Computed values

Within PBE, orthorhombic ordered Ge$_{0.5}$Si$_2$Sn$_{0.5}$C$_2$ [Imm2] (remark: doubtful: it includes the strain energy of another functional's geometry) is found to have an E$_f$ of 0.3 eV/atom.
Within PBEsol, Li2TaNbO6 [Pmm2] is found to have an E$_f$ of -2.6 eV/atom.